DFT results

Within HSEsol, C8H6N2O2S4 in #2 is found to have a computed direct band gap of 1.994 eV and a directionally averaged hole effective mass (harmonic mean) of 0.860 m0.
Mg2InN in R-3m was studied in DFT-HSE06, where its lowest zone-center optical phonon frequency (negative if imaginary) equals 41.73 cm-1.
Ba4Br5Sb in #12 was studied in SevenNet-l3i5 (machine-learned potential), where its Voigt–Reuss–Hill shear modulus equals 7.32 GPa, its VRH Young's modulus equals 18.94 GPa, its Poisson's ratio (Voigt–Reuss–Hill average) equals 0.294, its polycrystalline longitudinal elastic wave velocity vl equals 2.459 km/s, its shear sound speed (polycrystalline) equals 1.327 km/s and its elastic Debye temperature θD equals 126.1 K.
C14H20AgF12N2O2 in #13 was studied in r²SCAN+D3(BJ), where its ρ equals 1.983 g/cm^3, its average nearest-neighbor distance equals 1.205 Å, its a equals 12.31 Å, its b equals 6.579 Å, its lattice parameter c equals 14.01 Å and its lattice angle β of the conventional cell equals 120.5 °.
AlMo2W in #123 was studied in PET-MAD-S 1.6 (machine-learned potential), where its volume per atom equals 15.4 Å³/atom.
Within DFT-r2SCAN, NTa8 in #136 is found to have a D(E) averaged from about 0.4 eV below to about 0.4 eV above EF of 0.753 states/eV per atom, a Voigt–Reuss–Hill shear modulus of 82.24 GPa, a VRH Young's modulus of 220.0 GPa, an elastic stiffness c11 of 352.8 GPa, an elastic stiffness c12 of 140.3 GPa and an elastic stiffness c13 of 180.8 GPa.
Within PET-OMat-S (machine-learned potential), Cd4Mg4SSe4Te3 in #1 (remark: without LO-TO splitting) is found to have a highest optical phonon frequency at Γ of 290 cm-1.
SiI4 in I-43m was studied in HSE06+BSE, where its median ħω of optical transitions equals 6.991 eV.
Within BEEF-vdW, hexagonal close-packed Al (under +5.4% shear between [0001] and [11-20]) is found to have a D(E) averaged from about 0.2 eV below to about 0.2 eV above EF of 0.422 states/eV per atom and an average Fermi velocity of 14.30 10⁵ m/s.
Within DD-r²SCANH, Br4GePb in #12 is found to have a computed direct band gap of 3.667 eV.
Within DFT-r2SCAN, Ru2V3 in #123 (biaxially strained by +2% in the (110) plane, cell otherwise fixed) is found to have a D(E) averaged from about 0.2 eV below to about 0.2 eV above EF of 1.132 states/eV per atom and a mean biaxial stress (tension positive) of 10.45 GPa.
Hf2Mg2O8Sn in #12 was studied in DFT-PBEsol, where its volume per atom equals 12.6 Å³/atom.
Within HSEsol, Mn3O6W in #148 (remark: not the ground state) is found to have a strong optical absorption onset E_onset at 10 μm⁻¹ of 2.596 eV, an optical reflectance for 589 nm light of 19.84 %, a refractive index at a wavelength of 589 nm of 2.606, an optical extinction coefficient at a wavelength of 589 nm of 0.000, a refractive index at a wavelength of 193 nm of 2.331 and an optical extinction coefficient at a wavelength of 193 nm of 1.027.
Within DFT-r2SCAN, Ga6InN7 in #160 (uniaxial [1-100] strain of -1%) is found to have an average transverse strain of 0.262 %.
CCdCr2 in #8 (uud state) was studied in DFT-r2SCAN (remark: doubtful), where its volume per atom equals 13.0 Å³/atom.
Within MS2, β-CNb2 (under +3.38% shear between [11-20] and [1-100]) is found to have a D(E) averaged from about 0.2 eV below to about 0.2 eV above EF of 0.422 states/eV per atom.
Within DFT-r2SCAN, GaHgSSb in #160 is found to have a computed bandgap energy of 0.00 eV.
K2Ga2IBr5 in P1 was studied in DFT (LDA), where its E_form equals -1.38 eV per atom.
Sb4Se7Si in #164 was studied in rev-vdW-DF2, where its elastic stiffness c44 equals 28.28 GPa and its Poisson's ratio (Voigt–Reuss–Hill average) equals 0.228.
Within DFT-r2SCAN, Co4Ga3V in #65 (ordered Cmmm structure with 33% unlike-atom pairs) is found to have a magnetization M of 0.31 Bohr magnetons per atom.
Within AM05, HfIn2Pt12Zr in #139 is found to have a D(E) averaged from about 0.4 eV below to about 0.4 eV above EF of 0.492 states/eV per atom.
Within rev-vdW-DF2, MoS2 in #187 is found to have a median ħω of optical transitions of 3.927 eV.
Pb2ZnSSe2 in Cmc21 was studied in AM05, where its CBM effective mass equals 0.27 m0.
Cd3MgSe6Zn2 in #8 (biaxially strained by -1.5% in the (001) plane, cell otherwise fixed) was studied in DFT-PBEsol, where its CBM effective mass equals 0.10 m0.
Within rVV10, H4Si in #217 (biaxially strained by -2.4% in the (111) plane, cell otherwise fixed) is found to have an E(ε) − E(0) of 0.791 meV atom⁻¹ and a mean biaxial stress (tension positive) of -0.449 GPa.
Within DFT-r2SCAN, AlCo8Fe4Si3 in #221 (under biaxial strain of -1.5% in the (001) plane) is found to have a magnetization M of 1.44 Bohr magnetons per atom.
GeRb2Se4Zn in #121 was studied in BEEF-vdW, where its volume per atom equals 30.5 Å³/atom.
Within DFT (LDA), ZnPo in P63mc (+2% biaxial strain in the (0001) plane) is found to have an E(ε) − E(0) of 6.955 meV atom⁻¹ and a mean biaxial stress (tension positive) of 1.761 GPa.
Within DFT-r2SCAN, Zr6CN5 in C2/m (+2% uniaxial strain along [010], other dimensions held) is found to have a D(E) averaged from about 0.4 eV below to about 0.4 eV above EF of 0.281 states/eV per atom, an E(ε) − E(0) of 6.818 meV atom⁻¹ and a uniaxial stress σ (positive in tension) of 8.863 GPa.
Within DFT-PBEsol, Ni9Sb2Zn in #139 (ordered I4/mmm structure with 67% unlike-atom pairs) is found to have a volume per atom of 11.9 Å³/atom.
ordered Ga0.5Al0.5Se in #187 was studied in PBEsol+D3(BJ), where its directionally averaged hole effective mass (harmonic mean) equals 0.275 m0.
Within DFT-r2SCAN, HgIn4Sb4Te in R3m is found to have a volume per atom of 35.4 Å³/atom.